Simulation summary

a shorted capacitor of polar (Pca21) Hf0.5Zr0.5O2 (111) between Pt(111) electrodes, 6 cation planes thick, ordered alloy, fcc Pt strained to fit the film, abrupt single-domain model, polarization counted from cubic fluorite, polarized from bottom to top, with one O vacancy just above cation plane 5 from the bottom (by its place in the cubic fluorite), on a site that is threefold in the bulk, one per 45 Å², neutral cell; PBEsol with a finer k-mesh on r2SCAN+rVV10 geometries (remark: not checked against measurements; an electrode reconstructed; the vacancy moved to another sort of site, and these values are for that one); uncorrected energy cost of creating a vacancy, taking O₂ at 0 K as the reference state 2.97 eV
shorted metal-insulator-metal capacitor with WSi₂(110) electrodes and a wurtzite AlN(0001) dielectric, 8 cation planes thick, tetragonal WSi2 strained to fit the film, abrupt single-domain model, polarized from bottom to top, with one N vacancy in the outermost layer at the bottom interface, one per 75 Å², neutral cell; RPBE on r2SCAN+rVV10 geometries (remark: not checked against measurements; an electrode reconstructed); uncorrected energy cost of creating a vacancy, taking N₂ at 0 K as the reference state 2.58 eV